{"compound": "ordered Ge₀.₅Si₅.₅C", "space_group": "Cm, No. 8", "system": "neutral vacant Si site (Va_Si) (site 11 of 11), supercell size: 28 atoms", "method": "DFT-HSE06", "density of states within about 0.4 eV of the Fermi energy [states/eV per atom]": 0.088}
{"compound": "Sc₆NiGa₅", "space_group": "Cmmm, No. 65", "method": "DFT-r2SCAN", "V/N [Å3/atom]": 18.2}
{"compound": "fergusonite gadolinium orthotantalate", "space_group": "C2/c, No. 15", "method": "DFT-HSE06", "theoretical widest band gap in the vicinity of the Fermi level [eV]": 5.632, "theoretical energy gap between occupied and unoccupied states [eV]": 5.632, "max. atomic spin moment m_s [Bohr magnetons]": 6.942}
{"compound": "ordered MgSe₀.₅Te₀.₅", "space_group": "P4/mmm, No. 123", "system": "Sb-on-Te substitution (Sb_Te), sublattice concentration 1/8", "method": "DFT-PBEsol", "theoretical widest band gap in the vicinity of the Fermi level [eV]": 0.440, "theoretical energy gap between occupied and unoccupied states [eV]": 0.000}